Calculated properties

Compound  Symmetry  Case  Theory  Remark  Result
cubic K$_{2}$AgSb$_{3}$O$_{9}$  Pn$\bar{3}$  Ho atom occupying an Ag lattice site, in the growth regime where the defect forms most readily  r2SCAN with HSE06 band edges  further charges may be stable  formation energy with Fermi level at valence band top (charge +1) 1.23 eV
SrAg2SnSe2S2  C2  -  r2SCAN+rVV10  -  rms displacement at 298 K (Ag, a) 0.175 Å; rms displacement at 298 K (Ag, b) 0.135 Å; rms displacement at 298 K (Ag, c) 0.165 Å; rms displacement at 298 K (Sr, a) 0.123 Å; rms displacement at 298 K (Sr, b) 0.155 Å; rms displacement at 298 K (Sr, c) 0.148 Å
OsO2  Pa-3  -  r2SCAN  -  field gradient Vzz (Os) -9.29 ×10²¹ V/m²; field gradient's asymmetry (Os) 0.00; quadrupole coupling size (Os) 193 MHz; highest NQR line (Os) 96.6 MHz
Au₃Ge₄IrLa₂  P4mm, No. 99  -  r2SCAN  -  field gradient Vzz (Ir) 1.23 ×10²¹ V/m²; field gradient's asymmetry (Ir) 0.00; quadrupole coupling size (Ir) 24.4 MHz; highest NQR line (Ir) 12.2 MHz
Cs4AgAuI2  P2/m  197Au Mössbauer spectrum  r2SCAN+rVV10  -  quadrupole splitting (Au) 0.06 mm/s; field gradient Vzz (Au) 0.50 ×10²¹ V/m²; field gradient's asymmetry (Au) 0.95
Mo₄O₁₅Y₂  P2₁/c, No. 14  at 300 K  r2SCAN  -  frequency below which heat is carried in 100 nm grains (90%) 208 cm-1
Al₃Ir  Cmcm, No. 63  Mössbauer signal from 193Ir nuclei  r2SCAN  -  quadrupole splitting (Ir) 2.88 mm/s; field gradient Vzz (Ir) 16.3 ×10²¹ V/m²; field gradient's asymmetry (Ir) 0.97
Cs₂KS₇U₂  Cmcm, No. 63  -  r2SCAN+rVV10  -  formation energy -1.55 eV per atom
Fe3Rh3Pt2  Pmmm  -  r2SCAN+SOC  -  orbital moments (spins along a, Pt) 0.000 μB; orbital moments (spins along b, Pt) -0.002 μB
Ga₃IrSr  Cmcm, No. 63  -  r2SCAN  -  quadrupole coupling size (Ir) 184 MHz; highest NQR line (Ir) 101 MHz
NiO₈V₃Zn₂  C2, No. 5  -  r2SCAN+U  -  rms displacement at 298 K (V, a) 0.068 Å; rms displacement at 298 K (V, b) 0.064 Å; rms displacement at 298 K (V, c) 0.065 Å; rms displacement at 298 K (O, a) 0.073 Å; rms displacement at 298 K (O, b) 0.072 Å; rms displacement at 298 K (O, c) 0.072 Å
Ba2AuZn3  Fmmm  197Au Mössbauer spectrum  r2SCAN  -  quadrupole splitting (Au) 3.18 mm/s; field gradient Vzz (Au) 30.0 ×10²¹ V/m²; field gradient's asymmetry (Au) 0.09
HIrLaP  P4/nmm, No. 129  -  r2SCAN  -  field gradient Vzz (Ir) -8.46 ×10²¹ V/m²; field gradient's asymmetry (Ir) 0.00
IrNb₂Ti  P4₂/mmc, No. 131  Mössbauer signal from 193Ir nuclei  r2SCAN  -  quadrupole splitting (Ir) -1.05 mm/s; field gradient Vzz (Ir) -6.68 ×10²¹ V/m²; field gradient's asymmetry (Ir) 0.39
HfRhRuSn  I4̄m2, No. 119  -  r2SCAN  -  states at the Fermi level per eV per atom of its element (Hf 5d) 0.21; states at the Fermi level per eV per atom of its element (Ru 4d) 0.31; states at the Fermi level per eV per atom of its element (Rh 4d) 0.25; states at the Fermi level per eV per atom of its element (Sn 5s) 0.016; states at the Fermi level per eV per atom of its element (Sn 5p) 0.15
Rb2PuI4Cl2  P-1  -  r2SCAN+rVV10 shifted to the HSE06 gap  -  onset of direct absorption at 10 per μm 2.58 eV
Al₃Ba₂GaIn₄  P4̄m2, No. 115  -  r2SCAN  -  elastic constant (C44) 20.1 GPa
AgRhS₂  P2₁/m, No. 11  positive charge carriers (holes)  HSE06+SOC  -  Seebeck coefficient at 300 K (doping 1e+18 per cm³) 700 μV/K; Seebeck coefficient at 300 K (doping 1e+19 per cm³) 502 μV/K; Seebeck coefficient at 300 K (doping 1e+20 per cm³) 303 μV/K; Seebeck coefficient at 300 K (doping 1e+21 per cm³) 111 μV/K
Na2HPO4·H2O  P-1  at 300 K  r2SCAN  -  lattice thermal conductivity (c) 1.8 W/(m K)
Ni₂Pd₈Zn  C2/m, No. 12  -  r2SCAN+SOC  -  magnetic anisotropy constant 0.35 MJ/m³; magnetic anisotropy energy 0.17 meV per magnetic atom; magnetic anisotropy field 3.1 T; magnetic hardness parameter 2.31; bound on the energy product 17 kJ/m³
La₅O₇Se₆V₃  Pmmn, No. 59  -  r2SCAN  -  mean Bader charge (La) 2.05 e; mean Bader charge (V) 1.74 e; mean Bader charge (O) -1.28 e; mean Bader charge (Se) -1.09 e
La2RhAl4Ge2  I4/mmm  -  r2SCAN  -  calculated band gap 0.00 eV
O₇S₂Sr₂  Cm, No. 8  at 300 K  r2SCAN  -  four phonon percent of heat carrying phonons scattering 8; tunnelling percent of conductivity 9
Au₂CoSc₈  C2/m, No. 12  -  r2SCAN+SOC  -  orbital moments (spins along [0.10 0 1], Co) 0.048 μB
AuK₂NbSe₄  Fddd, No. 70  -  r2SCAN+rVV10  -  field gradient Vzz (Au) -13.3 ×10²¹ V/m²; field gradient's asymmetry (Au) 0.12
lithiowodginite (LiO₈Ta₃)  -  Oᵢ  r2SCAN with HSE06 band edges  -  transition level above valence band (+2/+1) 1.07 eV; transition level below conduction band (+2/+1) 3.87 eV; transition level above valence band (+1/0) 1.81 eV; transition level below conduction band (+1/0) 3.13 eV; transition level above valence band (0/-2) 2.35 eV; transition level below conduction band (0/-2) 2.59 eV
FeRh₅Zn₂  I4/mmm, No. 139  -  r2SCAN+SOC  -  magnetic anisotropy constant -1.28 MJ/m³; magnetic anisotropy energy -0.86 meV per magnetic atom
AuLa₂OP₂  C2/m, No. 12  -  HSE06+SOC  -  undoped Seebeck coefficient with scattering by density of states (600 K) 57 μV/K
NbNi₂ScSn₂  R3m, No. 160  -  r2SCAN+SOC  The undoped crystal's own electrons and holes change the coefficient by 10 μV/K or more up to 10¹⁹ per cm³ at 600 K and up to 10²⁰ at 900 K, and the second set's often at heavier doping and lower temperature too. Those values, of which some even have their sign reversed, hang on the gap, and on giving electrons and holes the same relaxation time. HSE06 gives these bands a gap of 0.60 eV  undoped Seebeck coefficient with scattering by density of states (300 K) -41 μV/K
amorphous Zr59Si26Al15  -  -  r2SCAN  a learned potential made the glass; the density missed its lab check  Young's modulus 114.934 GPa; mean coordination by solid-angle shells 11.843; mean bond length by solid-angle shells 3.033 Å
Ca(HSeO₃)₂·H₂O  P1̄, No. 2  at 300 K  r2SCAN  -  heat capacity weighted anharmonic linewidth percent of frequency 4.3
Hf₇O₁₆Zr  P1̄, No. 2  Fe_{Hf}, site 2i at 0.33 0.59 0.47, in the growth that favours it most  r2SCAN with HSE06 band edges  further charges may be stable  formation energy with Fermi level at valence band top (charge +1) 0.82 eV; formation energy with Fermi level at valence band top (charge 0) 1.98 eV; formation energy with Fermi level at valence band top (charge -1) 3.25 eV; formation energy with Fermi level at valence band top (charge -2) 7.04 eV